First-principles data

Task: estimate the HSE06 result for Zn4AuCu (#123) (lattice fixed to that of Pd4AuCu).
Answer: calculated energy gap 0.00 eV

Task: estimate the r2SCAN result for RuIr2 (#139).
Answer: crystal density 19.25 g/cc, average nearest-neighbour interatomic distance 2.683 angstrom, lattice parameter a 2.701 angstrom, unit-cell edge length c 11.48 angstrom and Ir-site bond length averaged over the 12 nearest neighbours 2.710 angstrom

Task: estimate the HSE06 result for Rb3ClBr2 (#164).
Answer: ΔH_f -1.98 eV per atom

Task: estimate the PET-OMat-S (machine-learned potential) result for cristobalite-like GeSe2 (#122).
Answer: cell volume per atom 30.0 Å3/atom